We ran r²SCAN ΔSCF on a Mg atom occupying a Hf lattice site (Mg_Hf) in baddeleyite-type hafnium oxide (charge 0, atom: Hf with 6 O at 2.04 to 2.20 Å, 3.7 Å from the defect) (remark: such values missed their lab check, which had only other elements; the frozen core may make Hf's shifts 10 to 20% too large) and found that its Hf 4f core-level shift relative to the perfect crystal is 0.09 eV, its Hf 4f initial-state CLS vs. defect-free bulk is 0.08 eV and its core-hole screening component of the hafnium 4f XPS chemical shift vs. the defect-free crystal is 0.01 eV.